1. Gd3SnO(310) slab (space group Pm-3m): r²SCAN+rVV10 specific surface energy 1.16 J/m2
2. alpha-CaAlF5 (space group C2/c): HSEsol calculated E_g^dir 9.63 eV, mass density 2.99 g/cm³, energy above the convex hull of competing phases -1 meV/atom